Calculated properties

compound; space group; case; functional; remark; result
orthorhombic HgMgSe2; Pmc2_1; -; DFT-HSE06; -; calculated lowest direct bandgap 1.598 eV
trigonal TlNaCu2Se2; P-3m1; -; DFT-HSE06; -; calculated lowest direct bandgap 1.174 eV
NaGaAs; C2/m; -; DFT-r2SCAN; -; volume per atom 23 Å³ per atom
monoclinic Mg4CoNiO6; C2/m; -; MACE-MPA-0 (machine-learned potential); -; bulk modulus 170 GPa
tetragonal AgCu2AsSe4; I-42m; in the unit cell of AgCu2AsS4; HISS; -; calculated Eg 1.4 eV
tetragonal MoIrZn; P4mm; -; DFT-HSE06; -; bulk modulus 202 GPa
tetragonal TiSnO4; I-4m2; -; DD-RSH-CAM; -; calculated lowest direct bandgap 5.661 eV
Co4Pd; Immm; -; DFT-PBEsol; -; lowest Γ-point phonon frequency excluding acoustic modes (imaginary reported as negative) 109.5 cm-1
trigonal MgScHf; P3m1; -; DFT-r2SCAN; -; ΔEf 0.0 eV/atom
cubic Na8SeS3; Pm-3m; -; mBJ; -; CBM effective mass 0.43 m0
AgZn2Ga; R3m; -; optB86b-vdW; -; calculated Eg 0.0 eV
tetragonal Al4PAs3; P-4m2; -; PET-OMat-S (machine-learned potential); without LO-TO splitting; ω_max(Γ) 423 cm-1
hexagonal TaSe2; P-6m2; (0001) plane strained biaxially by -1%; DFT-r2SCAN; -; density of states within about 0.4 eV of the Fermi energy 0.624 states/eV per atom
InAl4SbP4; Cm; -; SevenNet-l3i5 (machine-learned potential); -; bulk modulus 65 GPa
trigonal PbGe3C2; P3m1; 5 GPa; SOGGA; doubtful; density of states within about 0.2 eV of the Fermi energy 0.199 states/eV per atom
tetragonal MgPtPd2; P4/mmm; -; HSE12s; -; Debye temperature derived from elastic moduli 276.2 K
trigonal Ta2W2CN3; P3m1; -; MACE-MPA-0 (machine-learned potential); -; "GH 124.3 GPa; Young's modulus (Voigt–Reuss–Hill average) 333.5 GPa; stiffness matrix element C11 548.4 GPa; stiffness matrix element C12 256.2 GPa; stiffness matrix element C13 227.7 GPa; stiffness matrix element C33 633.7 GPa"
rhombohedral Ga3Al2P2Bi3; R3m; -; DFT-HSE06; -; calculated Eg 0.0 eV
orthorhombic NbMoAl; Imma; -; PET-OMat-S (machine-learned potential); without LO-TO splitting; ω_max(Γ) 496 cm-1
hexagonal LiSrP; P-6m2; -; CHGNet 0.3.0 (machine-learned potential); -; lowest Γ-point phonon frequency excluding acoustic modes (imaginary reported as negative) 86.57 cm-1
In2AlGaSe4; I-42m; -; WC; -; volume per atom 25 Å³ per atom
CaBa2Br6; R-3m; -; rVV10; -; "stiffness matrix element C33 14.73 GPa; stiffness matrix element C44 8.86 GPa; Poisson's ratio (Voigt–Reuss–Hill average) 0.335"
monoclinic SeF4; P2_1; 2 GPa; rVV10; doubtful; "unit-cell edge length a 4.958 Å; b-axis lattice constant 5.227 Å; cell parameter along the c axis 5.459 Å; volume change -10.53 %"
monoclinic K2YBiTe4; P2/m; -; DFT-PBEsol; -; ΔEf -1.0 eV/atom